When the reaction Zr(C2H5)2* + F* + Zn(C2H5)2(g) → Zr(C2H5)3* + ZnF(C2H5)(g) at a top Zr atom (originally bonded to 6 F) on β-ZrF4(-111) (1.80 nm² cell) is calculated with ωB97M-V//r2SCAN+rVV10 (remark: not checked against measurements), the reaction energy of the ligand's uptake is 2.02 eV. We ran RPBE//r2SCAN+rVV10 on the reaction GaBr* + F* + SiBr4(g) → GaBr2* + SiFBr3(g) at a top Ga atom (originally bonded to 5 F) on GaF3(01-12) at its fivefold site (2.01 nm² cell) (remark: not checked against measurements; a state may be metastable) and found that its reaction energy of the ligand's uptake is 0.10 eV. When the reaction HfCl* + F* + SiCl4(g) → HfCl2* + SiFCl3(g) at a top Hf atom (originally bonded to 6 F; already out on the surface, 6.3 Å from its lattice site) on fluorinated monoclinic HfO2(-111), with 18.3 F per nm² (in a rebuilt form of the surface, 1.31 nm² cell) is calculated with HSE06-D3(BJ)//r2SCAN+rVV10 (remark: not checked against measurements; the surface has many rebuilt forms, and lower ones may exist; the surface is metastable, as it has a lower form), the reaction energy of the ligand's uptake is -0.28 eV. When the reaction Ni(C2H5)* + Cl* + C2H6(g) → Ni(C2H5)2* + HCl(g) at the added Ni atom (originally bonded to 4 Cl) on NiCl2(10-14) with one added NiCl2 unit (1.44 nm² cell) is calculated with RPBE//r2SCAN+rVV10 (remark: not checked against measurements), the reaction energy of the ligand's uptake is 1.61 eV. When the reaction Zr* + CH3SH(g) → Zr(SCH3)* + H* (on O) at a top Zr atom (originally bonded to 6 O) on m-ZrO2(-111), clean surface (1.33 nm² cell) is calculated with r2SCAN+rVV10 (remark: not checked against measurements), the reaction energy of the ligand's uptake is -1.80 eV. We ran HSE06-D3(BJ)//r2SCAN+rVV10 on the reaction Cu* + Br* + HCl(g) → CuCl* + HBr(g) at a top Cu atom (originally bonded to 3 Br) on CuBr(110) facet (1.78 nm² cell) (remark: not checked against measurements; the whole slab distorted, so it may not be the real surface) and found that its reaction energy of the ligand's uptake is 0.30 eV. We ran HSE06-D3(BJ)//r2SCAN+rVV10 on the reaction AlCl3* + TMEDA(g) → AlCl3(TMEDA)* (TMEDA = tetramethylethylenediamine) at a top Al atom (originally bonded to 3 O) on uncovered amorphous Al2O3 surface (1.11 nm² cell) (remark: not checked against measurements; a state may be metastable; crowded by its periodic images; one patch of a glass that a learned potential made) and found that its reaction energy of the ligand's uptake is -0.89 eV. When the reaction La* + Cl* + NH3(g) → La(NH2)* + HCl(g) at a top La atom (originally bonded to 8 Cl) on LaCl3(10-10) facet (1.96 nm² cell) is calculated with rev-vdW-DF2//r2SCAN+rVV10 (remark: not checked against measurements), the reaction energy of the ligand's uptake is 1.19 eV. We ran r2SCAN+rVV10 on the reaction NiCl2* + N2H4(g) → NiCl2(N2H4)* at the added Ni atom (originally bonded to 3 Ni) on Ni(111) with one atom added on the surface (1.30 nm² cell) (remark: not checked against measurements; a state may be metastable) and found that its reaction energy of the ligand's uptake is -1.29 eV. We ran ωB97M-V//r2SCAN+rVV10 on the reaction SnH3* + F* + SiH4(g) → SnH4* + SiH3F(g) at a top Sn atom (originally bonded to 6 F) on SnF4(001) facet (1.65 nm² cell) (remark: not checked against measurements; a state may be metastable) and found that its reaction energy of the ligand's uptake is 0.14 eV. When the reaction Al* + F* + C2H6(g) → Al(C2H5)* + HF(g) at a top Al atom (originally bonded to 6 F) on α-AlF3(01-12) at its sixfold-coordinated site (1.92 nm² cell) is calculated with rev-vdW-DF2//r2SCAN+rVV10 (remark: not checked against measurements), the reaction energy of the ligand's uptake is 2.05 eV. We ran rev-vdW-DF2//r2SCAN+rVV10 on the reaction Zn* + F* + HBr(g) → ZnBr* + HF(g) at the added Zn atom (originally bonded to 5 F) on ZnF2(110) with one added ZnF2 unit (1.65 nm² cell) (remark: not checked against measurements) and found that its reaction energy of the ligand's uptake is -0.59 eV.